DFT results

| formula | symmetry | theory | result |
|---|---|---|---|
| Ce(CN2)F | Cmcm | DFT (r2SCAN) | C–N nearest-neighbor distance 1.22 Å; Ce–F nearest-neighbor distance 2.52 Å |
| Mg8Ga3 | P-1 | DFT (r2SCAN) | occupation n_4s per Ga atom 1.6; occupied Ga 4s band centre relative to EF -6.58 eV; occupation n_4p per Ga atom 3.9; occupied Ga 4p band centre relative to EF -2.56 eV |